Simulation summary

r2SCAN meta-GGA run on HfVW2O10 (space group #8) (remark: doubtful: the cell and its end members may not have kept one structure) finished: excess enthalpy over a mechanical mixture of Cm VWO5 and Cm HfWO5 = 12.40 meV atom⁻¹